Simulation summary

compound	space group	theory	computed band gap [eV]
WSeTe	P-3m1	DFT-PBE	0.5